Computed values

Q: What does PBEsol give for triclinic La3NiInSbS6 (P1, no. 1) (intermediate defect pair) (remark: not the ground state; doubtful: the reference from which the result counts may be unsound)?
A: The pair binding energy (negative = bound) is -2.454 eV.